Sn₃Ge₃Si₂C₄ (space group P1, triclinic)
functional: r2SCAN
⟨dNN⟩ for Sn: 2.282 Å